The reaction SiCl4 → SiCl3* + Cl* (dissociative adsorption) on adsorbate-free anatase TiO2(101) (1.16 nm² cell) was studied in transition-state theory on r2SCAN+rVV10 (remark: this method missed its lab check on barriers; a barrierless path may exist), where its log10 of the rate constant of crossing the barrier in s⁻¹ (from the adsorbed state, 400 °C) equals 10.0.
Within PBE0-D3(BJ) on r2SCAN+rVV10 geometries, the reaction Si-O + HCl → Si-Cl + H-O of one molecule with one Si-O bond in amorphous Zn2SiO4 (lowest found in a search over such bonds) (remark: the same calculation in r2SCAN+rVV10 missed its lab check on reaction energies; a learned potential made the glass; the search is unsure in glasses with a metal) is found to have a reaction energy (from the free gas and the empty glass, negative if favourable) of -0.37 eV.
The band of the O-H stretch of weakly hydrogen-bonded OH bonded to Si (one mode per cell) at the reacting site after the step O-H* + Si(nPr)(OMe)3 → O-Si(OMe)3* + C3H8 on SiO2(101) (α-cristobalite, 4.9 single silanols/nm²) (1.6 nm² cell) was studied in DFT-PBEsol (remark: such values missed their lab check in r2SCAN+rVV10; the product may have lower forms), where its harmonic wavenumber equals 3547 cm-1.
Within harmonic transition-state theory on r2SCAN+rVV10//rev-vdW-DF2, the reaction Al(CH3CH(CH2)CH3)* → Al* + CH3CH(CH2)CH3* on Al/Cu-terminated θ-CuAl2(101) (remark: the same calculation in rev-vdW-DF2 missed its lab check on barriers) is found to have a log10 of the forward rate constant in s⁻¹ (200 °C) of 4.1, a log10 of the forward rate constant in s⁻¹ (300 °C) of 5.5, a log10 of the forward rate constant in s⁻¹ (400 °C) of 6.6 and a log10 of the backward rate constant in s⁻¹ (300 °C, per site at unit coverages) of 5.5.
Within r2SCAN+rVV10//rev-vdW-DF2, the Si3H8* → SiH3SiHSiH3* + H* step on Ni/Si-terminated NiSi(111) carrying 1.9 preadsorbed acetylacetonate (acac) ligands per nm² (1.54 nm² cell, acac: acetylacetonate) (remark: not checked against measurements; an adsorbed state may be short-lived) is found to have a reaction energy (each species adsorbed separately) of -1.42 eV.
diamond (space group Fd-3m) doped with 3.12 at.% substitutional arsenic on carbon sites (5.5×10²¹ atoms/cm³) (periodic array of neutral dopants, at the undoped r2SCAN lattice, no spin-orbit coupling) was studied in TASK on r2SCAN geometries (remark: not checked against measurements), where its dopant scattering potential for electrons (rms matrix element times cell volume, between states 1.25 Å⁻¹ apart and 0.34 eV from the band edge) equals 14 eV Å³.
one F atom interacting with a free-standing 1H-MoS2 monolayer containing one V_S on its top face (at the transition state for passing through) was studied in r2SCAN+rVV10 (remark: bonds of the sheet break open), where its height above the sheet's mid-plane equals -0.74 Å, its Bader charge of F equals -0.74 e, its magnetic moment in the PAW sphere of F equals 0.04 μB, its shortest distance from the guest F to the sheet's Mo equals 1.96 Å, its largest displacement of an atom of the sheet equals 1.27 Å and its deformation energy of the sheet equals 5.06 eV.
Within HISS, Sc at the Hf position adjacent to a vacancy on the O sublattice (Sc_Hf–V_O) in hafnium zirconate (No. 7) (on the O site with 2 Hf + 2 Zr neighbours at a mean 2.19 Å, net spin 0 μB at charge -1 and 1 μB at charge -2) (remark: the pair isn't bound at some charges; from an extrapolated curve; such barriers missed their lab check, and real ones can be far lower) is found to have a classical capture barrier from the configuration-coordinate curves (electron capture at charge -1) of 0.05 eV and a Marcus capture barrier (electron capture at charge -1) of 0.05 eV.
An Al atom (bonded to 3 O at 1.75 to 1.79 Å and 1 N at 1.76 Å; 2.4 Å into the amorphous Al2O3 from the electrode's outer plane) in a stack of amorphous Al2O3 sandwiched between TaN(001) electrodes was studied in LAK ΔSCF on r2SCAN geometries (remark: atoms' shifts narrowly missed their lab check; one small model of the interface; the stack has a lower, rebuilt form; the shift's zero is unsure by a few tenths of an eV; the frozen core made Al's shifts 12% off in test molecules), where its core-level Al 2p binding-energy shift (relative to the mean line 3 to 5.5 Å from the metal in the amorphous Al2O3) equals -1.25 eV.
Within HSE06 ΔSCF on r2SCAN geometries, vanadium at the Si position in sinoite (disilicon dinitride oxide) (charge +1, atom: O with 1 Si at 1.65 Å and 1 V at 1.73 Å, 1.7 Å from the defect) (remark: such values missed their lab check) is found to have a core-level O 1s binding-energy shift (relative to the perfect crystal) of 0.39 eV.
Within HSE06 on r2SCAN geometries, an O atom (bonded to 2 Ga and 1 Zn at 1.84 to 2.06 Å) in amorphous ternary oxide containing gallium and zinc in a mole ratio of 5 to 1 (defect-free, quenched sample 3) (remark: such values missed their lab check; a learned potential made the glass) is found to have a quadrupole coupling C_Q of ¹⁷O of 5.25 MHz.
A Si atom (bonded to 1 O at 1.69 Å, 1 S at 2.04 Å, 1 Si at 2.31 Å and 1 Ge at 2.32 Å; bonded to the added S; 0.7 Å into the Si0.75Ge0.25 from the Si0.75Ge0.25/SiO2 interface at the channel's upper face) at a Si dangling bond (backed by one Ge, one O and one Si) with added S (charge -1; 0.2 Å into the Si0.75Ge0.25 from the Si0.75Ge0.25/SiO2 interface at the channel's upper face) in a stack of HfO2/SiO2 on Si0.75Ge0.25(001) strained to Si was studied in PBEsol ΔSCF on HSE06 geometries (remark: atoms' shifts narrowly missed their lab check; one small model of the interface; the alloy is an ordered stand-in; the frozen core made Si's shifts 12% too large in test molecules), where its core-level Si 2p binding-energy shift (relative to the same atom without the defect) equals -0.55 eV, its initial-state part of the Si 2p shift (relative to the same atom without the defect) equals -0.39 eV and its final-state (screening) part of the Si 2p shift (relative to the same atom without the defect) equals -0.16 eV.
Within BEEF-vdW on rev-vdW-DF2 geometries, an ordered monolayer of the carboxylic acid C5H10O2 (R-COOH → RCOO* + H*, R = butyl, H* on a surface anion) on bare RuO2(110) (3.4 molecules per nm², 2 per cell) (remark: not checked against measurements; r2SCAN+rVV10's magnetism here may be an artefact) is found to have a work function of the uncoated surface of 5.79 eV.
An O atom (bonded to 3 Ga; 3.26 Å from the defect) at interstitial H (charge -1; as a hydroxyl; nearest metals Ga at 2.4 Å, Ga at 2.6 Å, Ga at 2.8 Å, Ga at 2.9 Å and Ga at 3.1 Å) in amorphous ternary oxide containing gallium and zinc in a mole ratio of 2 to 1 was studied in LAK on r2SCAN geometries (remark: such values missed their lab check; a learned potential made the glass; metals trap two of the electrons), where its quadrupole coupling C_Q of ¹⁷O equals 4.88 MHz.
C at the As position adjacent to a H interstitial (C_As–H_i) in cubic boron monoarsenide (No. 216) (charge -1, C3v symmetry, local vibrational mode: the 3rd highest of 7 found about its light atoms, 2-fold degenerate) was studied in RPBE at r2SCAN's lattice (remark: further local modes may be missing), where its harmonic wavenumber (64-site cell, one k-point) equals 892 cm-1.
As at the N position adjacent to P at the N position (As_N–P_N) in gallium mononitride (charge +1, spin 1/2, about C1 symmetry, nucleus: As with 4 Ga at 2.29 to 2.35 Å, part of the defect and with the most spin) was studied in DD-PBE0 on HSE06 geometries (remark: the isotropic part lacks core polarization), where its isotropic ⁷⁵As hyperfine coupling a equals 100 MHz and its axial ⁷⁵As hyperfine coupling b (A∥ = a + 2b) equals 126 MHz.
Within RPBE on r2SCAN geometries, Ge at the B position (Ge_B) in niobium diboride (No. 191) (remark: not checked against measurements) is found to have a solution energy (against bulk Ge and bulk B) of 4.63 eV.
The O self-interstitial adjacent to the O self-interstitial (O_i–O_i) in o-hafnium dioxide (No. 29) (charge -1, spin 1/2, about C1 symmetry, nucleus: O with 1 O at 1.43 Å and 3 Hf at 2.08 to 2.69 Å, part of the defect, 3.0 Å from the atom with the most spin) was studied in hybrid DFT (HSE06) (remark: this charge is never the stable one; the electron may be partly the host's own), where its principal ¹⁷O hyperfine value (smallest in size) equals 0.38 MHz, its principal ¹⁷O hyperfine value (middle in size) equals 0.48 MHz, its principal ¹⁷O hyperfine value (largest in size) equals -0.66 MHz and its core-polarization part of the isotropic ¹⁷O hyperfine coupling equals 0.05 MHz.
The reaction Al* + 3 F* + 3 Hacnac(g) → Al vacancy + Al(acnac)3(g) + 3 HF(g) (acnac = 4-iminopent-2-en-2-olate) at a top Al atom (originally bonded to 3 O and 3 F) on fluorinated α-Al2O3(0001) with 15.3×10¹⁴ F/cm² (1.37 nm² cell) was studied in ωB97M-V//r2SCAN+rVV10 (remark: r2SCAN+rVV10 missed its lab check on which materials etch), where its overall reaction energy per atom removed equals 4.17 eV.
A Hf atom (bonded to 4 O at 1.91 to 2.59 Å and 1 N at 2.03 Å; 1.9 Å from the defect's centre; 3.4 Å into the amorphous HfO2 from the electrode's outer plane) at an O vacancy (2.2 Å into the amorphous HfO2 from the electrode's outer plane) in a stack of amorphous HfO2 sandwiched between TiN(001) electrodes was studied in LAK ΔSCF on r2SCAN geometries (remark: atoms' shifts narrowly missed their lab check; one small model of the interface; the stack has a lower, rebuilt form; includes a wider rearrangement of the stack; atoms move off their sites; a final state screened by an electron from the metal, up to 1 eV under the poorly screened one; the oxide's binding energies are probably too high), where its difference of the Hf 4f binding energy from that of gaseous HfF4 (the solid's counted from the Fermi level, and the gas's from the vacuum level) equals -8.40 eV.
Within r2SCAN+rVV10, the reaction Si-CH3 + CH3OH → Si-OCH3 + CH4 of one molecule with one Si-CH3 bond in organosilicate glass (SiCOH) with one methyl group to each Si (modelled as Si22C22O33H66) (at one 1.86 Å bond picked as typical, with the attacked Si bonded to 2 O and 2 C, and the leaving C to 3 H and 1 Si at angles of 110°, 111° and 112° to the bond, in the product) (remark: the glass is a bond-switching model) is found to have a Bader charge of the attacked Si of 3.14 e and a Bader charge of the molecule's O of -1.40 e.
Within LAK ΔSCF on r2SCAN geometries, an In atom (with a share of the trapped electrons; neighbours O at 2.10, 2.15, 2.22 and 2.37 Å; nearest metal Zn at 2.77 Å; 1.71 Å from the defect) at an O vacancy (charge 0; the missing O was bonded to 2 In, 1 Ga and 1 Zn; nearest metals In at 1.7 Å, Zn at 1.9 Å, Ga at 2.1 Å, In at 2.7 Å and Zn at 3.7 Å) in amorphous In-Ga-Zn-O (In:Ga:Zn = 2:1:3) (remark: not checked against measurements; a learned potential made the glass) is found to have a core-level In 3d binding-energy shift (relative to its element's mean in the defect-free film) of -0.43 eV.
Within ωB97M-V/C-PCM//B3LYP-D4, aqueous Ge-Si oxidation by CH3CO3H (SiGe cluster model: Ge(OH)3-SiH3) (3 further explicit waters, etchant at 1 mol/L, an alternative to the lowest path found, multistep oxidation) (remark: this method missed its lab check; ωB97M-V's barriers for Ge and SiGe are far above those from measured etch rates) is found to have a Gibbs energy barrier at 25 °C (largest rise from the reactants or any minimum reached first) of 73.3 kJ/mol.
Within hybrid DFT (HSE06), a missing Si atom close to the Si4O5N2/Si(001) heterointerface (5.1 Å into the Si from interface 1, at a site bonded to 4 Si) (remark: one site in one model; one charge is only metastable; this method missed its lab check) is found to have a transition level above valence band of Si (-1/-2) of 1.25 eV, a transition level below conduction band of Si (-1/-2) of -0.12 eV, a transition level above valence band of amorphous Si4O5N2 (-1/-2) of 3.76 eV and a transition level below conduction band of amorphous Si4O5N2 (-1/-2) of 2.25 eV.